Simulation summary

Hf2TiMoSi2 (P21/m), +2.4% biaxial strain in the (010) plane; GGA-PBE; lattice constant a: 7.101 Å; lattice constant b: 3.472 Å; lattice constant c: 8.442 Å; density: 8.888 g/cm³; mean distance to the nearest neighbour: 2.627 Å; shortest distance from Hf to its first shell of neighbours: 2.746 Å
CdMgO$_6$W$_2$ (Pmn2$_1$); PET-OMAD-S (machine-learned potential); lowest optical phonon at the zone centre (negative if imaginary): 73.41 cm⁻¹
rhombohedral ordered InAl0.5Ga0.5O3 (R-3, rhombohedral), P = 15 GPa; GGA-PBEsol; computed smallest direct gap: 2.082 eV
MgGeO3 (C2/m); WC; hole mass (harmonic mean over directions): 2.928 m_e